DFT results

Formula & Case & Functional & Remark & Anharmonicity-corrected wavenumber (Morse model) [cm⁻¹] \\
\hline
hydroxylated h-La$_{2}$O$_{3}$(0001) slab carrying 10.0 OH groups per nm² & band of the O-H stretch of weakly hydrogen-bonded OH bonded to two La (one mode per cell) at the reacting site before the step O-H* + HfCl4 → O-HfCl3* + HCl, 1.2 nm² cell & r2SCAN+rVV10 & such values missed their lab check in r2SCAN+rVV10; one of several forms of this termination; rough for a hydrogen-bonded group & 3608 \\
hydroxylated monoclinic HfO2(001), with 7.6 bridging OH per nm² & band of the O-H stretch of hydrogen-bonded OH bonded to two Hf (one mode per cell) at the reacting site after the step O-H* + O-MoO2Cl* → (O)2MoO2* + HCl (earlier: MoO2Cl2 binds at O-H and loses Cl as HCl), 1.1 nm² cell & r2SCAN+rVV10 & such values missed their lab check in r2SCAN+rVV10; the product may have lower forms; rough for a hydrogen-bonded group & 2679 \\
zinc-blende ZnS(110), with one H2S for each top Zn, a third of them split into SH and H & band of the S-H stretch of weakly hydrogen-bonded SH2 bonded to Zn (the higher in wavenumber of 2 such; one mode per cell) at the reacting site after the step S-H* + MoO2Cl2 → S-MoO2Cl* + HCl, 1.2 nm² cell & r2SCAN+rVV10 & the product may have lower forms; rough for a hydrogen-bonded group & 2346 \\
amorphous InGaZnO$_{4}$ with 6.9 OH/nm² & band of the O-H stretch of hydrogen-bonded OH bonded to Ga and In (one mode per cell) at the reacting site before the step O-H* + WF6 → O-WF5* + HF, 1.2 nm² cell & r2SCAN+rVV10 & such values missed their lab check in r2SCAN+rVV10; one small patch, and a learned potential made the glass; rough for a hydrogen-bonded group & 3111 \\
α-Al$_{2}$O$_{3}$(0001) (hydroxylated, bridging OH: 15.3 nm⁻²) & band of the O-H stretch of hydrogen-bonded OH bonded to two Al (the higher in wavenumber of 2 such; one mode per cell) at the reacting site before the step O-H* + O-HfCl3* → (O)2HfCl2* + HCl (earlier: HfCl4 binds at O-H and loses Cl as HCl), 1.4 nm² cell & r2SCAN+rVV10 & such values missed their lab check in r2SCAN+rVV10; rough for a hydrogen-bonded group & 3498 \\
(0001)-oriented β-Si$_{3}$N$_{4}$ with 6.0 NH$_{2}$ and 6.0 NH surface species per nm² & band of the symmetric N-H stretch of hydrogen-bonded NH2 bonded to Hf and Si (one mode per cell) at the reacting site after the step N-HfCl3* + N2H4 → N-HfCl2(NHNH2)* + HCl (earlier: HfCl4 binds at N-H and loses Cl as HCl), 1.5 nm² cell & r2SCAN+rVV10 & such values missed their lab check in r2SCAN+rVV10; the product may have lower forms; rough for a hydrogen-bonded group & 3173 \\
hydroxylated α-cristobalite SiO$_{2}$(101) (single silanols, 4.9 OH/nm²) & band of the O-H stretch of weakly hydrogen-bonded OH bonded to Si (one mode per cell) at the reacting site after the step Si-O-H* + HfCl4 → Si-O-HfCl3* + HCl (earlier: SiCl4 binds at O-H and loses Cl as HCl, then H2O replaces the grafted group's Cl with OH, releasing HCl (three times)), 1.6 nm² cell & r2SCAN+rVV10 & such values missed their lab check in r2SCAN+rVV10; the product may have lower forms; rough for a hydrogen-bonded group & 3391 \\